Simulation summary

According to rev-vdW-DF2, the (100) surface of SrPd2ZnAl intermetallic (I-4m2, No. 119) (thickness t = 4.2 Å) has a N(E) within ~0.2 eV of E_F of 0.334 states/eV per atom. At the GFN1-xTB (tight binding) level, W2SSe3 (Pmm2, No. 25) (remark: doubtful: it relaxed to a cell whose proportions differ from the given one's by over 8%) shows a calculated widest DOS gap near the Fermi level E_F of 1.379 eV and a calculated E_gap (HOMO-LUMO) of 1.379 eV.